DFT results

fluorinated monoclinic HfO2(-111), with 18.3 F per nm², ligand transfer F* + BCl3 → Cl* + BFCl2, which hands Cl to a top Hf atom (originally bonded to 5 F and 3 O; already with 2 Cl in place of as many F; already 2.8 Å from its original site), 1.31 nm² cell
functional: r²SCAN+rVV10
remark: other bonds change too; the starting surface has a lower form; the surface is metastable, as it has a lower form
Cl-Hf separation at the saddle point (bond formed in the reaction): 2.45 Å
B-F separation at the saddle point (bond formed in the reaction): 1.40 Å
r(B-Cl) at the TS, bond broken: 2.37 Å
r‡(F-Hf), shorter of two cleaved bonds: 2.26 Å
r‡(F-Hf), longer of two cleaved bonds: 3.66 Å
lower bound on the imaginary frequency of the transition state: 118 1/cm